Simulation summary

r²SCAN predicts that lithium rhodium niobium oxide (Li₅₉RhNb₁₂O₆₀) (space group P2/m) has a density of 3.37 g/cm³, an energy above competing phases of 18 meV/atom and a cohesive energy of 5.04 eV/atom.
r²SCAN gives Si2O3Se (space group Ima2) a hole self-trapping energy of 0.60 eV and a depth of the self-trapped hole's level of 1.36 eV.
r²SCAN gives a carbon interstitial (Cᵢ) in tungsten iron silicide (W₂Fe₃Si) (space group P6₃/mmc) a binding energy of one added C atom of -2.39 eV, a volume that one added C atom takes up of 11.3 Å³ and a change of the cell's net moment with one C atom added of 0.26 μB.
r²SCAN gives SrCaBN2Cl (space group Pnma) a density of 3.05 g/cm³, an energy above competing phases of 12 meV/atom and a cohesive energy of 5.21 eV/atom.